LaYGa2O6 (space group P4/mmm) by r2SCAN meta-GGA → volume per atom 11.3 Å³/atom
cubic Ti3NiSi8 (space group Pm-3m) by PET-OMat-S (machine-learned potential) → minimum optical phonon frequency ω_min at the Γ point (imaginary modes negative) -110.1 cm-1
trigonal Ga2BAl3N6 (space group P31m), ε_biax = +1% in the (0001) plane by PET-OMAD-S (machine-learned potential) → strain energy 2.977 meV per atom, average in-plane stress (tensile positive) 4.721 GPa
tetragonal Ag2YInTe4 (space group I-4) by PBE0@PBE → calculated min. direct gap 2.592 eV
Li2Co3TaO8 (space group R-3m) by vdW-DF-cx → volume per atom 9.7 Å³/atom
hexagonal Ta6AlGeC4 (space group P-6m2) by PET-OMAD-S (machine-learned potential) → shear modulus (VRH average) 111.4 GPa, Young's modulus E in the Hill approximation 285.1 GPa, elastic stiffness constant C11 331.9 GPa, elastic stiffness constant C12 122.9 GPa, elastic stiffness constant C13 178.6 GPa, elastic stiffness constant C33 319.5 GPa
monoclinic InVN2Cl2 (space group Cm), ε_biax = -1% in the (100) plane by PBE+D3(BJ) → calculated electronic band gap 1.40 eV
orthorhombic KAgNiO2 (space group Cccm) by r2SCAN meta-GGA → total magnetic moment per atom 0.00 μ_B/atom
orthorhombic Ga3Al3NAs5 (space group Pmm2) by DFT-LDA → formation energy -0.36 eV per atom
rhombohedral YSc2Ga2N5 (space group R3m) by RPBE → direction-averaged hole mass mh (harmonic mean) 0.669 m_0
A15 Ta3Au, ε_biax = +0.75% in the (001) plane by EAM (force field) → strain energy 2.029 meV per atom, average in-plane stress (tensile positive) 2.272 GPa
rhombohedral Pb5SeTe4 (space group R-3m), uniaxially strained by -1.5% along [11-20] by DFT-LDA (remark: doubtful: the gap is so narrow that the bands may be inverted) → electron effective mass 0.11 m_0
hexagonal AlN (space group P-6m2) by DFT (PBEsol) → energy difference ΔE with respect to the wurtzite phase 771.5 meV per atom
rhombohedral NbSiC2 (space group R3m) by MACE-MPA-0 (machine-learned potential) (remark: without LO-TO splitting) → highest optical phonon frequency at Γ 607 cm-1
monoclinic CuAlW2O8 (space group P2) by CHGNet 0.3.0+D3(BJ) (machine-learned potential) → volume per atom 10.7 Å³/atom
rhombohedral Sn2Ge3 (space group R-3m), ε_biax = -0.8% in the (0001) plane by PET-OMat-S (machine-learned potential) → volume per atom 28.5 Å³/atom
trigonal InScO3 (space group P3m1) by MACE-MPA-0 (machine-learned potential) → minimum optical phonon frequency ω_min at the Γ point (imaginary modes negative) 129.6 cm-1
MgTaNbO6 (space group P-421m), +3% biaxial strain in the (100) plane by DFT (PBEsol) (remark: doubtful: the k-points may have missed a band edge, or a crossing of bands) → electron effective mass 1.27 m_0
monoclinic Pt3Ni3Ge2Si (space group Pm), ε_biax = -4.5% in the (001) plane by DFT (PBEsol) → cell length a 5.959 Å, b-axis lattice constant 3.317 Å, unit-cell parameter c 6.527 Å, calculated density 13.43 g/cm^3, mean distance to the closest neighbouring atom 2.324 Å, distance from germanium to the closest atom in its first coordination shell 2.264 Å
ZrCl4 (space group P2/c), +1.2% uniaxial strain along [100] by PET-MAD-S 1.6+D3(BJ) (machine-learned potential) → strain energy 0.208 meV per atom, σ_uniaxial (tensile > 0) 0.197 GPa
monoclinic In5GaN6 (space group Cm), uniaxially strained by +0.8% along [001] by MACE-MPA-0 (machine-learned potential) → volume per atom 15.4 Å³/atom
Nb4CN3 (space group Pmm2), at 12 GPa by DFT (PBE) → volume per atom 10.7 Å³/atom
rhombohedral Y2Hf3C4P (space group R3m) by DFT (PBEsol) → density of electronic states g(E) within roughly 0.2 eV on either side of the Fermi level 0.277 states/eV per atom
rhombohedral Co3IrSi4 (space group R3) by PET-OMat-S (machine-learned potential) → shear modulus (VRH average) 95.53 GPa, Young's modulus E in the Hill approximation 250.3 GPa, elastic stiffness constant C11 341.8 GPa, elastic stiffness constant C12 156.8 GPa, elastic stiffness constant C13 147.4 GPa, elastic stiffness constant C33 395.5 GPa